[optB88-vdW//r²SCAN+rVV10] clean tungsten (110) surface, reaction SiH3(NiPr2) → SiH2(NiPr2)* + H* (SiH3(NiPr2) = (diisopropylamino)silane) at a full inhibitor layer of aniline (bound by aniline → C6H6N* + ½ H2; 2.7 per nm²), less one molecule per cell,, cell footprint 1.48 nm² (remark: not checked against measurements): apparent barrier (transition state vs. separated reactants) = -3.09 eV, activation barrier from the adsorbed state = 0.15 eV, final-state energy with products adsorbed, relative to reactants at infinite separation = -3.23 eV
[optB88-vdW//r²SCAN+rVV10] non-crystalline HfO₂ with 6.7 surface OH groups per square nanometer, reaction O-H* + HfCp(NMe2)3 → O-Hf(C5H5)(NMe2)2* + HNMe2 (HfCp(NMe2)3 = (cyclopentadienyl)tris(dimethylamido)hafnium) at a full inhibitor layer of trimethoxy(phenyl)silane (bound by SiPh(OMe)3 + H* → SiC8H11O2* + CH4O; 2.5 per nm²), less one molecule per cell,, cell footprint 1.19 nm² (remark: not checked against measurements; a surface atom is drawn up, over an unknown barrier; one patch of a glass that a learned potential made; the reference layer relaxed to a lower form): final-state energy with products adsorbed, relative to reactants at infinite separation = -1.01 eV, energy of the separated products relative to the separated reactants = -0.74 eV
[rev-vdW-DF2//r²SCAN+rVV10] bare (100) face of TiN, reaction RuCpEt(CO)2 → Ru(C5H5)(CO)2* + Et* (RuCpEt(CO)2 = dicarbonyl(cyclopentadienyl)(ethyl)ruthenium) at a full inhibitor layer of bis(dimethylamino)dimethylsilane (bound by SiMe2(NMe2)2 → SiC4H12N* + C2H6N*; 1.1 per nm²), less one molecule per cell,, cell footprint 1.78 nm² (remark: not checked against measurements): final-state energy with products adsorbed, relative to reactants at infinite separation = -1.48 eV
[transition-state theory on r²SCAN+rVV10] bare (110) face of RuO₂, tetrakis(dimethylamido)hafnium adsorbed, A = 1.18 nm², P = 10 Pa (remark: r2SCAN+rVV10's magnetism here may be an artefact): base-10 logarithm of the equilibrium fractional coverage of the intact adsorbate at 250 °C, without reactions = 0.0
[optB88-vdW//r²SCAN+rVV10] hydroxylated monoclinic ZrO₂(1̄11) facet bearing 4.5 bridging OH groups per square nanometer, tris(acetylacetonato)ruthenium adsorbed, cell footprint 1.33 nm² (remark: not checked against measurements; a lower, reacted state exists): energy of molecular adsorption, with negative values meaning bound = -1.48 eV
[transition-state theory on rev-vdW-DF2//r²SCAN+rVV10] a-Si₃N₄ with 4.3 NH₂/nm² and 4.3 NH/nm², tetrakis(dimethylamido)hafnium adsorbed on a full inhibitor layer of 1,2-ethanedithiol (bound by ethanedithiol + NH2* → C2H5S2* + NH3; 3.4 per nm²), A = 1.16 nm², P = 10 Pa (remark: not checked against measurements; one patch of a glass that a learned potential made; the reference layer relaxed to a lower form; the slab has a lower form; with estimated vibrations): base-10 logarithm of the equilibrium fractional coverage of the intact adsorbate at 250 °C, without reactions = -9.3
[transition-state theory on r²SCAN+rVV10] Si(100)-2×1:H, with a single H on every dimer atom, reaction MoO2(acac)2 → MoC10H14O5* + O* (MoO2(acac)2 = bis(acetylacetonato)dioxomolybdenum), A = 2.36 nm², P = 10 Pa (remark: this method missed its lab check on sticking probabilities): Arrhenius activation energy for reaction from the adsorbed state (250 °C) = 0.60 eV, log10(A / s⁻¹) for the reaction from the adsorbed state at 250 °C = 11.5, log10 of the forward rate constant from the adsorbed state (s⁻¹) at 250 °C = 5.7, log10 of the forward rate per site in s⁻¹ at 250 °C, ignoring the reverse reaction = -1.5
[optB88-vdW//r²SCAN+rVV10] bare Mo(110), reaction AlCl3 → AlCl3* (between the inhibitors) at a full inhibitor layer of butanethiol (bound by BuSH → C4H9S* + ½ H2; 5.9 per nm²), less one molecule per cell,, 1.54 nm² cell (remark: not checked against measurements): final-state energy with products adsorbed, relative to reactants at infinite separation = -1.85 eV